Computed values

Formula & Case & Theory & Remark & Result \\
\hline
m-hafnia & W-on-Hf substitution, with the pure elements as reservoirs & HSE06 & a hybrid suits this metal reservoir poorly; not checked against measurements & energy of defect formation with the Fermi level at the gap centre 5.57 eV; energetically most favorable charge state, Fermi level halfway between VBM and CBM 1 e; E$_{form}$ at the VBM (q = +2) -0.08 eV; E$_{form}$ at the VBM (q = +1) 2.73 eV; E$_{form}$ at the VBM (q = 0) 6.19 eV; E$_{form}$ at the VBM (q = -1) 11.44 eV \\
gaseous MoO2F & name: fluorodioxomolybdenum & ωB97X-D3(BJ) & - & Mo(center)–O(ligand) distance 1.671 Å; R_Mo–F 1.863 Å; angle between the Mo–F and Mo–O bonds 119 deg; O–Mo–O angle 111 deg \\